## BeS2 in Pa-3, wavelength: 589
HSE06 with independent particles results
absorption coefficient α at λ = 589 nm from the HSE06 band structure: 0 per μm
electronic dielectric constant ε∞ (HSE06, IPA): 7.50

## Cs2WSe2S2 in Pnma, wavelength: 589
HSE06 with independent particles results
absorption coefficient α at λ = 589 nm from the HSE06 band structure: 0 per μm
electronic dielectric constant ε∞ (HSE06, IPA): 4.64